First-principles data

We ran WC on tetragonal PtCuAl4(100) surface in I422, no. 97 (6.1 Å slab) (remark: doubtful) and found that its average DOS within approximately ±0.2 eV of the Fermi level is 0.497 states/eV per atom. We ran DFT-PBEsol on monoclinic NbW2Mo3(100) surface in C2/m, no. 12 (14.2 Å slab) and found that its workfunction is 4.2 eV. We ran optB86b-vdW on a sheet of α-As2Te3 in C2/m (2 layers) and found that its electron affinity is 4.4 eV. When monoclinic MoTa3O8 in Cm, no. 8 is calculated with DFT-PBE, the magnetic moment is 0.2 μB per atom. When the (100) surface of TiNbO4 in I-4m2 (5.9 Å film) is calculated with revPBE, the average DOS within approximately ±0.2 eV of the Fermi level is 0.329 states/eV per atom, the spin polarization ratio near the Fermi energy is 21.02 % and the maximum site-projected spin moment is 0.179 Bohr magnetons. We ran DFT-PBEsol on a substitutional copper dopant in fcc Au (site fraction 1/27) (remark: doubtful) and found that its substitutional energy is 0.0 eV. We ran DFT (LDA) on monoclinic RuIr5(010) surface in C2/m, no. 12 (8.1 Å slab) and found that its workfunction is 5.3 eV. When the (110) surface of rock-salt TiN in Fm-3m (7.4 Å film) is calculated with DFT (LDA), the average DOS within approximately ±0.2 eV of the Fermi level is 0.509 states/eV per atom.